Computed values

crystal  space group  system  theory  remark  result
amorphous form of In2O3  -  O atom (bonded to 3 In; 1.81 Å from the defect) at interstitial H (charge -1; as a hydroxyl; nearest metals In at 2.6 Å, In at 2.7 Å, In at 3.0 Å, In at 3.2 Å and In at 3.2 Å)  HSE06 on r²SCAN geometries  such values missed their lab check; a learned potential made the glass; it may ionize in a larger cell; metals trap two of the electrons, and in HSE06 such forms are almost never as stable as charge +1; includes a lasting rearrangement of the glass; the sign means little, as η is near 1  ¹⁷O quadrupolar coupling constant C_Q -2.68 MHz
gaseous [Zr(NHMe)4]2  -  -  PBE0-D3(BJ)  -  shortest Zr-N distance, centre to ligand 2.063 angstrom; maximum centre–ligand Zr–N bond distance 2.600 angstrom; partial charge on the central Zr from IAO population analysis 1.42 e; Q_Bader of the central Zr 2.47 e; r(M···M) between the two central atoms 3.228 angstrom
aqueous [Fe(CH2O2)(OH)(H2O)4]²⁺  -  octahedral, sextet, ligand bound by 1 carboxyl O, protonated at carboxyl O; ligand, in any protonation state: formate  ωB97M-V/SMD//B3LYP-D4 with no outer waters  -  IAO partial charge of Fe 1.94 e; intrinsic atomic orbital charge on the formate ligand 0.02 e; mean IAO fragment charge per aquo ligand 0.13 e; hydroxide ligand IAO charge -0.49 e; partial charge on the most positive H atom from intrinsic atomic orbital analysis 0.451 e; spin density condensed to the iron atom 4.34
monoclinic (P21/c) Hf0.5Zr0.5O2 with Gd on 6.25% of the cation sites and compensating vacancies on 1.56% of the O sites  -  clamped to the polar phase's (111) plane at +3% biaxial strain, in its own lowest orientation, one quasi-random Hf15Zr15Gd2O63 cell  r²SCAN+rVV10  -  crystal density 8.073 g/cm³; effective polar phonon frequency 332 cm⁻¹
magnesium oxide  -  titanium substitutional on magnesium (TiMg), in its lowest form at each charge  HSE06  not checked against measurements  charge-state +2 relaxation volume, Fermi level pinned to the valence band edge 2.9 Å3; V_rel (q = +2, E_F = CBM) 23.5 Å3; biaxial strain coefficient of the formation energy ((001) plane, tensile strain positive) in charge state +2, Fermi energy at the valence-band maximum -41 meV/%; strain derivative of the defect formation energy under uniaxial tension along [110], charge state +2, Fermi level at the VBM -19 meV/%
fluorinated monoclinic HfO2(-111) with a surface F density of 18.3 × 10¹⁴ cm⁻²  -  O atom (bonded to C, and to Hf of the surface) of intact adsorbed acetylacetone (enol), coverage 0.76 per nm²  HSE06 ΔSCF on r²SCAN+rVV10 geometries  its lab check passed, but had no case like this; the surface is metastable, as it has a lower form; a bond of the surface opens  O 1s core-electron binding energy (CEBE) from the adsorbate-free substrate's vacuum level on a scale anchored to one measured line 539.70 eV; ΔE_B(O 1s) relative to the substrate line 1.75 eV
gaseous Rh(NO)  -  name: nitrosylrhodium  ωB97X-D3(BJ)  -  q_Hirshfeld(Rh) 0.15 e; Hirshfeld charge on the nitrosyl ligand -0.15 e
wurtzite CoO(0001) with 5.7 bridging OH per nm² (a model of cobalt's native oxide)  -  reaction O-H* + Hf(OiPr)4 → O-Hf(OiPr)3* + iPrOH (Hf(OiPr)4 = tetraisopropoxohafnium), 1.40 nm² cell, gas at 10 Pa  transition-state theory on HSE06-D3(BJ)//r²SCAN+rVV10  r2SCAN+rVV10 missed its lab check on sticking probabilities; includes a rearrangement of the surface  log10 of the net rate per site in s⁻¹ at 150 °C, ignoring competing reactions 4.1; log10 of the net rate per site in s⁻¹ at 250 °C, ignoring competing reactions 4.1; log10 of the net rate per site in s⁻¹ at 350 °C, ignoring competing reactions 4.0; log10 of the net rate per site in s⁻¹ at 450 °C, ignoring competing reactions 4.0
regular In–O bond near the a-SiO2/a-InGaZnO4 interface (model 2)  -  0.4 Å into the amorphous SiO2 from interface 1, total charge 0, reaction: In-O + H2O → In-OH + H-O  HSE06  one path at one site in one model; the bonds that change differ from those named; an end point may not be fully relaxed; may include a change elsewhere in the stack; the start differs between HSE06 and r2SCAN; not checked against measurements  forward activation energy 2.28 eV; energy of the final state relative to the initial state 2.08 eV
gas-phase dissociation SnMe(NH2)3⁻ → SnMe(NH2)2 + NH2⁻  -  -  ωB97M-V//ωB97X-D3(BJ)  not checked against measurements; the ion is at best metastable  ΔE_diss(0 K) 2.32 eV
Sc substituting for Al at the coincidence interface of Al3Sc(111) with two sheets of graphene  -  one antisite atom per 0.87 nm², matched at 3:16 surface cells, rotated by 30°, graphene strained by 1.8% and 1.8%  RPBE+D4  the same calculation in r2SCAN missed its lab check; an idealized interface, with no sites tried inside the graphene  per-antisite change in the ideal work of separation (Rice–Wang), Al3Sc fracture surface, negative if embrittling 0.21 eV
NH2 adsorbed on Si-terminated ZrSi2(021) (axes c < a < b)  -  -  optB88-vdW//rev-vdW-DF2  the same calculation in rev-vdW-DF2 missed its lab check  reaction energy of formation from gaseous NH3 and gaseous H2 -1.49 eV
the gas-phase dissociation AlMe2(OCH2CF3) → AlMe2 + OCH2CF3  -  -  PBE0-D3(BJ)//ωB97X-D3(BJ)  not checked against measurements  bond dissociation energy (BDE) at 0 K 4.90 eV
gas-phase dissociative electron attachment e⁻ + GeMeBr2 → GeMeBr⁻ + Br  -  -  B2GP-PLYP-D3(BJ)//ωB97X-D3(BJ)  not checked against measurements  0 K thermochemical threshold energy 0.99 eV
adsorbate-free Cu(111)  -  C atom (in C6H18N3Ti; bonded to 3 H and N; one of 6 alike) of the adsorbed product of the step Ti(NMe2)4 → Ti(NMe2)3* + NMe2*, coverage 1.14 per nm²  RPBE ΔSCF on r²SCAN+rVV10 geometries  not checked against measurements; the product may have lower forms  C 1s BE shift vs. C bonded to 3 H and N in Ti(NMe2)4(g) (adsorbate-free surface WF added) -0.66 eV
Cu2As  P4/nmm  r2SCAN structure  r²SCAN with spin–orbit coupling  -  G/A (ballistic) across (001) 0.609 ×10¹⁵ S/m²; G/A (ballistic) across (100) 0.767 ×10¹⁵ S/m²; G/A (ballistic) across (110) 0.762 ×10¹⁵ S/m²; G/A (ballistic) across (101) 0.717 ×10¹⁵ S/m²; G/A (ballistic) across (111) 0.740 ×10¹⁵ S/m²